Computed values

1. alpha-Al2O3 [R-3c], C on O's site next to a vacancy of O, charge -1, spin 1/2, about C1 symmetry, nucleus: Al with 5 O at 1.86 to 1.97 Å, with the most spin: HSE06 (remark: the isotropic part lacks core polarization) smallest-magnitude principal component of A(²⁷Al) 310 MHz, intermediate-magnitude principal component of A(²⁷Al) 310 MHz, largest-magnitude principal value of the ²⁷Al hyperfine tensor 370 MHz